r²SCAN gives ClGe2H4IK2 (Pm) a formation energy of -0.51 eV per atom. r2SCAN+SOC gives SrCaPd2Ga4Si2 (C2) (remark: doubtful: it includes the strain energy of another functional's geometry) a formation energy of -0.61 eV per atom. optB88-vdW gives F8Ge2Zr (C2/m) (remark: doubtful: it includes the strain energy of another functional's geometry) a formation energy of -3.02 eV per atom. r²SCAN gives Sc10CoRu (P-1) (remark: doubtful: it includes the strain energy of another functional's geometry) a formation energy of -0.15 eV per atom.